DFT results

## rock-salt YN (Fm-3m), -0.75% uniaxial strain along [001]
MS2 results
energy relative to the unstrained cell: 0.906 meV/atom
uniaxial stress, positive in tension: -2.376 GPa